Simulation summary

Calculations on InGaAsSb (No. 25) with SevenNet-0 (machine-learned potential) yield a lowest optical phonon frequency at Γ (imaginary shown as negative) of 64.61 1/cm.